Calculated properties

r2SCAN meta-GGA gives monoclinic NbTa5N6 in Cm, No. 8 (+2% uniaxial deformation along [100]) (remark: doubtful) a density of states within about 0.4 eV of the Fermi level of 0.104 states/eV per atom.
GGA-PBEsol gives cubic MoGe in P2_13, No. 198 ((001) biaxial strain, ε = +1%) a density of states within about 0.2 eV of the Fermi level of 0.743 states/eV per atom, an energy relative to the unstrained cell of 3.864 meV/atom and a mean in-plane stress, positive in tension of 3.962 GPa.
MACE-MPA-0 (machine-learned potential) predicts that rhombohedral Al4NAs2Sb in R3m, No. 160 has a volume of 21.3 Å³ per atom.
PBE0@PBE gives monoclinic ordered Sn0.4Ge0.6S0.4Te0.6 in Cm, No. 8 a calculated band gap of 1.32 eV.